First-principles data

* amorphous multicomponent oxide with In, Ga and Zn cations in a mole ratio of 1:4:1, O atom (neighbours Ga at 1.83 Å (which has 5 O), Ga at 1.93 Å (6 O), Zn at 2.10 Å (4 O), Ga at 2.12 Å (5 O); 3.88 Å from the defect) at an O vacancy (charge +2; the missing O was bonded to 1 In, 1 Ga and 1 Zn; nearest metals Zn at 2.2 Å, In at 2.4 Å, Ga at 2.7 Å, Ga at 3.2 Å and Ga at 3.8 Å): r2SCAN meta-GGA (remark: not checked against measurements; a learned potential made the glass; without the cell's charged background, about 0.2 eV higher per unit of positive charge; with the core hole its sign may differ) initial-state contribution to the O 1s binding energy shift from the average over O atoms in the defect-free film 0.71 eV, ΔE$_B$(O 1s, initial state) with respect to the same site in the defect-free cell 0.53 eV
* amorphous multicomponent oxide with In, Ga and Zn cations in a mole ratio of 5:1:6, O atom (bonded to 1 In and 3 Zn; 3.04 Å from the defect) at an O vacancy holding one H (charge -1; as H on metal; the missing O was bonded to 3 In and 1 Zn; nearest metals Zn at 1.7 Å, In at 1.9 Å, In at 2.7 Å, Zn at 3.1 Å and In at 3.2 Å): r2SCAN meta-GGA (remark: not checked against measurements; a learned potential made the glass; metals trap two of the electrons, and in HSE06 such forms are almost never as stable as charge +1; without the cell's charged background, about 0.2 eV higher per unit of positive charge; with the core hole its sign may differ) initial-state contribution to the O 1s binding energy shift from the average over O atoms in the defect-free film 0.70 eV, ΔE$_B$(O 1s, initial state) with respect to the same site in the defect-free cell 0.48 eV
* amorphous multicomponent oxide with In, Ga and Zn cations in a mole ratio of 10:1:1, O atom (bonded to 3 In and 1 Zn; 2.80 Å from the defect) at an O vacancy (charge 0; the missing O was bonded to 4 In; nearest metals In at 1.5 Å, In at 1.9 Å, In at 2.4 Å, In at 2.6 Å and In at 3.7 Å): r2SCAN meta-GGA (remark: not checked against measurements; a learned potential made the glass; includes a lasting rearrangement of the glass; with the core hole its sign may differ) initial-state contribution to the O 1s binding energy shift from the average over O atoms in the defect-free film 0.50 eV, ΔE$_B$(O 1s, initial state) with respect to the same site in the defect-free cell 0.41 eV
* amorphous Ga-Zn-O with Ga:Zn = 2:1, O atom (bonded to 1 Ga and 2 Zn; 3.52 Å from the defect) at interstitial H (charge -1; as a hydroxyl; nearest metals Ga at 2.4 Å, Zn at 2.7 Å, Ga at 2.8 Å, Ga at 3.0 Å and Ga at 3.0 Å): r2SCAN meta-GGA (remark: not checked against measurements; a learned potential made the glass; metals trap two of the electrons; without the cell's charged background, about 0.2 eV higher per unit of positive charge; with the core hole its sign may differ) initial-state contribution to the O 1s binding energy shift from the average over O atoms in the defect-free film -0.43 eV, ΔE$_B$(O 1s, initial state) with respect to the same site in the defect-free cell -0.04 eV